We ran ωB97X-D3(BJ) on gaseous TiS (name: titanium monosulfide) and found that its titanium–sulfur distance is 2.059 Å.